Calculated properties

HSE06 hybrid DFT predicts that the (110) surface of Ca4AuSnN2 (Amm2) (4.3 Å film) (remark: doubtful: it includes the strain energy of another functional's geometry) has a surface energy of 0.8 J/m².

HSE06 hybrid DFT predicts that the intermetallic NbRu4CuAl4(010) surface (Amm2) (thickness t = 4.2 Å) (remark: doubtful: it includes the strain energy of another functional's geometry) has a surface energy of 2.4 J/m².